First-principles data

sodium thallium chromium fluoride NaTl2CrF6 (Fm-3m) / r2SCAN / ΔE_f -2.7 eV/atom
gadolinium lutetium oxide GdLuO3 (R-3) / PBE / ΔE_f -3.4 eV/atom
cobalt fluoride CoF (P1) / r²SCAN+U / ΔE_f -1.2 eV/atom
Cs4EuSi2Te6 (C2) / PBE / ΔE_f -0.9 eV/atom
alpha-MoO3 (Pnma) / r²SCAN+U / ΔE_f -1.9 eV/atom [measured: formation enthalpy = -770 kJ/mol (298 K)]
Lu2NbO5(OH) (Cc) / r2SCAN / ΔE_f -3.1 eV/atom
cesium magnesium silicide Cs6MgSi8 (Pa-3) / r2SCAN / ΔE_f -0.1 eV/atom
lanthanum thorium tin sulfide La2ThSnS3 (Cc) / r²SCAN+rVV10 / ΔE_f -1.9 eV/atom
sodium yttrium chloride NaYCl4 (Imma) / r²SCAN+rVV10 / ΔE_f -2.5 eV/atom
lutetium bismuth fluoride LuBiF6 (P312) / HSE06 / ΔE_f -3.2 eV/atom
Rb2Mn2HCl5 (P4/mmm) / r²SCAN+U / ΔE_f -1.6 eV/atom
lanthanum magnesium hydride LaMg2H7 (P4_12_12) / r2SCAN / ΔE_f -0.4 eV/atom
TlCu2(CN)3 (Cm) / r2SCAN / ΔE_f 0.3 eV/atom
La2YNi3Sn3 intermetallic (C2/m) / r2SCAN / ΔE_f -0.6 eV/atom
Os6Ir intermetallic (Pnma) / r2SCAN / ΔE_f 0.0 eV/atom
calcium iron niobium oxide Ca2FeNbO6 (R3) / r²SCAN+U / ΔE_f -2.9 eV/atom
copper cobalt oxide Cu4Co5O9 (P1) / r²SCAN+U / ΔE_f -1.0 eV/atom
Li4ZnS3 (P3m1) / r2SCAN / ΔE_f -1.3 eV/atom
cesium rubidium platinum phosphide CsRbPtP2 (Cmcm) / r2SCAN / ΔE_f -0.7 eV/atom
Ba3Au (P6322) / r2SCAN / ΔE_f -0.4 eV/atom
strontium cerium nitride SrCeN2 (Pmmn) / r2SCAN / ΔE_f -1.4 eV/atom
Th2SiO6 (C2/c) / r2SCAN / ΔE_f -3.7 eV/atom
thorium uranium telluride Th2UTe6 (Immm) / PBE / ΔE_f -0.9 eV/atom
beta-Ga2Se3 / r²SCAN+rVV10 / ΔE_f -0.7 eV/atom [measured: Ga2Se3 (phase not stated): formation enthalpy = -406 kJ/mol (298 K, emf cell)]
cesium sodium aluminum fluoride Cs2NaAlF6 (R-3m) / PBE / ΔE_f -3.1 eV/atom
B4C (Cm) / r2SCAN / ΔE_f -0.1 eV/atom [measured: B4C (R-3m): formation enthalpy = -71.1 kJ/mol (298.15 K)]
Hg3BeTe2Cl4 (Cm), NSP calculation / r²SCAN+rVV10 / ΔE_f -0.9 eV/atom
Pd6CuPb intermetallic (P4/mmm) / r2SCAN / ΔE_f -0.1 eV/atom
Ag2Sr(CO3)2 (R-3m) / r2SCAN / ΔE_f -1.5 eV/atom
K2NiF4-type Rb2MgF4 (I4/mmm) / r2SCAN / ΔE_f -3.4 eV/atom
KSbS3 (Amm2) / r²SCAN+rVV10 / ΔE_f -0.5 eV/atom
yttrium iodide YI3 (R-3) / r²SCAN+rVV10 / ΔE_f -1.6 eV/atom [measured: formation enthalpy = -147.4 kcal/mol, or -1.598 eV/atom (298 K)]